Simulation summary

When monoclinic NaBa8Cu3(AsO4)7(SO4) (Pm, no. 6) is calculated with r²SCAN+U, the volume per atom is 17.3 A^3/atom.

When triclinic Ca2Ti5O9 (P-1, no. 2) is calculated with r²SCAN+U, the formation enthalpy is -3.18 eV atom⁻¹.

We ran DFT (r2SCAN) on the (211) surface of tetragonal Y2FeIr5B2 (P4/mbm, no. 127) and found that its surface formation energy is 1.97 J m⁻².

We ran DFT (r2SCAN) on the (111) surface of orthorhombic PaNi (Cmcm, no. 63) (NM calculation) and found that its surface formation energy is 1.67 J m⁻².

When orthorhombic Be2In3Al2Si2N9 (Pna21, no. 33) is calculated with DFT (r2SCAN), the magnetization M is 0.00 μ_B/atom.

When the (110) surface of tetragonal Ag2ZnSnS4 (silver zinc tin sulfide) (I-4, no. 82) is calculated with r²SCAN+rVV10, the surface formation energy is 0.76 J m⁻².

We ran DFT (r2SCAN) on Bi4RuNb11O36 (P-1) and found that its magnetization M is 0.00 μ_B/atom.

We ran DFT (r2SCAN) on trigonal Na11Zr24N36 (P-31m, no. 162) and found that its formation enthalpy is -1.57 eV atom⁻¹.

We ran DFT (r2SCAN) on Re2O7 (P-1) and found that its formation enthalpy is -1.60 eV atom⁻¹. Measurements on Re2O7 (P212121) find a formation enthalpy of -297.5 kcal/mol (298 K).

When tetragonal Ac2Se3 (I-42d, no. 122) is calculated with hybrid DFT (HSE06), the magnetization M is 0.00 μ_B/atom.

We ran PET-OMat corrected by r²SCAN on triclinic GdZr7O15F (P1, no. 1) (temperature: 1000) and found that its difference between the highest and lowest linear thermal expansion coefficients along the crystallographic axes over 300–1000 K, from molecular dynamics with a DFT-corrected machine-learning potential is 15.0 ppm/K.

We ran DFT (r2SCAN) on tetragonal PdCu3 (P4/nmm, no. 129) and found that its calculated electronic band gap is 0.00 eV. When PdCu3 (Fm-3m) is measured, the band gap is 0 eV (a metal, no gap).

We ran r²SCAN+rVV10 on the neutral V_Mo defect in orthorhombic WMo2Te6 (Cmcm, no. 63) (Mo-rich limit) and found that its E_f is 3.86 eV.

When the (100) surface of monoclinic LiLa2TaO6 (P21/c, no. 14) is calculated with DFT (r2SCAN), the surface formation energy is 0.97 J m⁻².

When the (110) surface of orthorhombic AlTaO4 (aluminum tantalate) (Pbcn, no. 60) is calculated with DFT (r2SCAN), the surface formation energy is 1.40 J m⁻².

We ran r²SCAN+rVV10 on MoSi6PSe8S8 (P1) and found that its volume per atom is 25.5 A^3/atom.

When trigonal La2TeO6 (lanthanum orthotellurate) (P321, no. 150) is calculated with r²SCANh, the magnetization M is 0.00 μ_B/atom.

When the (101) surface of tetragonal Ba2Sb (I4/mmm, no. 139) is calculated with DFT (PBEsol), the workfunction is 2.14 eV.

We ran DFT (r2SCAN) on monoclinic Mg5In2Ga4O8(PO4)4 (C2/m, no. 12) and found that its formation enthalpy is -2.47 eV atom⁻¹.

We ran DD-RSH-CAM with spin-orbit coupling on monoclinic LiGe6(BF4)N6F6 (P21, no. 4) and found that its calculated electronic band gap is 6.99 eV.

When Ce8BiTh3O24 (P3m1) is calculated with DFT (r2SCAN), the formation enthalpy is -3.58 eV atom⁻¹.

We ran r²SCAN+U on tetragonal Tl2VF4 (I4/mmm, no. 139) and found that its formation enthalpy is -2.40 eV atom⁻¹.

We ran DFT (r2SCAN) on tetragonal NiGa2O4 (nickel gallate) (P4122, no. 91) (remark: the magnetic order is undecided) and found that its magnetization M is 0.29 μ_B/atom.

When tetragonal Cu4ZnAl (P4/nmm, no. 129) is calculated with DFT (r2SCAN), the volume per atom is 12.2 A^3/atom.